First-principles data

[HSE06] RuCo₂Ni₂Al₅ in Amm2: total magnetic moment per atom = 0.2 μ_B/atom
[HSE06] nickel pyrophosphate (110) surface in C2/m, d_slab = 14.9 Å (remark: not the ground state): total magnetic moment per atom = 0.4 μ_B/atom
[vdW-DF2] Fe8Pt in I4/mmm, (100) surface, 17.1 Å film: total magnetic moment per atom = 2.1 μ_B/atom
[HISS] Pb₂RuBiO₆, (001) surface slab, thickness: approx. 8 Å, indexing: ordered cell, substitution: Sn for outermost Pb: total magnetic moment per atom = 0.3 μ_B/atom
[HSE06] cobalt(II) oxide (112̄0) surface in P6₃mc, d_slab = 8.6 Å (remark: not the ground state): total magnetic moment per atom = 1.2 μ_B/atom
[SOGGA] Ba2NiF6 in P-3m1, (10-10) surface, 9.9 Å film: total magnetic moment per atom = 0.2 μ_B/atom
[HSE12] KNaSmTaO₅ in P4/nmm: total magnetic moment per atom = 0.6 μ_B/atom
[PBEsol] Co₃PdNi₂ (112̄0) surface in P6̄m2, d_slab = 6.3 Å: total magnetic moment per atom = 1.2 μ_B/atom